Computed values

gamma-Mg2GeO4, +2.4% uniaxial strain along [001] by DD-r2SCANH -> calculated min. direct gap 6.712 eV [expt.: Mg2GeO4 (spinel, Fd-3m): optical gap = 5.1 eV (film, spectroscopic ellipsometry)]
Ge5SnS4Se2 (P-3m1, no. 164) by HISS -> calculated min. direct gap 0.282 eV
SnGe4Si (Imm2, no. 44), at 3 GPa by SCAN -> calculated min. direct gap 0.244 eV
ZrGeO4 (I41/amd), -1% biaxial strain in the (001) plane by DD-r2SCANH -> calculated min. direct gap 7.435 eV
cesium lithium platinum fluoride (CsLiPtF6) (P312, no. 149), on the lattice of RbLiPtF6 by HSE06 hybrid DFT -> calculated min. direct gap 4.981 eV
YKPo2 (P6_3/mmc, no. 194) by r2SCAN meta-GGA -> calculated min. direct gap 2.230 eV
ordered AgIn0.5Al0.5SSe (P1, no. 1) by HSE06 hybrid DFT -> calculated min. direct gap 1.905 eV
LiAsF6 (Fm-3m, no. 225), on the lattice of LiPF6 by r2SCAN+SOC -> calculated min. direct gap 6.704 eV
SnCs2Cl5I (I4mm, no. 107) by HSE06 hybrid DFT -> calculated min. direct gap 2.936 eV, hole effective mass (harmonic mean over directions) 1.268 m₀, shear modulus (VRH average) 4.61 GPa, E_VRH 11.69 GPa, C11 15.67 GPa, C12 4.71 GPa
Ga2AgS3I (Cm, no. 8) by DFT (PBEsol) -> calculated min. direct gap 1.037 eV
ordered In0.5Al0.5N (Pmc2_1, no. 26), -0.8% biaxial strain in the (010) plane by r2SCAN meta-GGA -> calculated min. direct gap 1.825 eV [expt.: In0.5Al0.5N (alloy, wurtzite, P63mc): optical gap = 2.56 eV (film, sputtered on sapphire, degenerate n-type 10^20-10^21 cm-3, Burstein-Moss shifted)]
ordered MoS0.5Se0.5Te (R3m, no. 160), -2.4% biaxial strain in the (0001) plane by revPBE0 -> calculated min. direct gap 2.394 eV